r2SCAN gives Zn at the Al position (Zn_Al) in rhombohedral AlCr3Hf2 [R-3m, No. 166] (1 out of 4) a substitution energy of 0.69 eV.
PBEsol gives a neutral S vacancy (V_S) (site 2 of 6) in triclinic cadmium sulphide (CdS) [P1, No. 1] (Cd-rich case, periodic cell with 36 atoms) a formation energy of 1.49 eV.